Computed values

* ZrSe3 (P21/m): vdW-DF-C09 density of states within about 0.2 eV of the Fermi level 0.122 states/eV per atom
* LaRuZn (P-62m): optB86b-vdW density of states within about 0.2 eV of the Fermi level 0.599 states/eV per atom
* cubic CoFeGeMo (#216): r2SCAN+rVV10 density of states within about 0.2 eV of the Fermi level 0.606 states/eV per atom, mean Fermi velocity 2.944 10⁵ m/s, spin polarisation near the Fermi level 88.17 %, largest spin moment on one atom 1.401 μB
* rhombohedral AsGa₂In₂Sb₃ (#160): DFT-r2SCAN density of states within about 0.2 eV of the Fermi level 0.054 states/eV per atom
* Mn3Al2Si (Cmmm), on the lattice of Mn3Al2Ge: rVV10 density of states within about 0.2 eV of the Fermi level 0.559 states/eV per atom, spin polarisation near the Fermi level -38.59 %, largest spin moment on one atom 2.191 μB, magnetocrystalline anisotropy (positive for an easy axis) -0.092 meV/atom, magnetocrystalline anisotropy per volume (positive for an easy axis) -1.111 MJ/m³, orbital moment of the most magnetic element 0.019 μB
* MoNbSe2Te2 (P3m1): rev-vdW-DF2 density of states within about 0.2 eV of the Fermi level 0.571 states/eV per atom
* cubic Ba₂MnNbO₆ (#225): DFT-r2SCAN (remark: not the ground state) density of states within about 0.2 eV of the Fermi level 0.171 states/eV per atom, spin polarisation near the Fermi level 100 %, largest spin moment on one atom 3.776 μB
* orthorhombic C₃Hf₃NNb (#38), fixed Hf₃ZrC₃N cell: AM05 density of states within about 0.2 eV of the Fermi level 0.284 states/eV per atom